Calculated properties

* tetragonal CoGaGe (space group P4/nmm, no. 129): DFT (r2SCAN) ΔH_f -0.1 eV/atom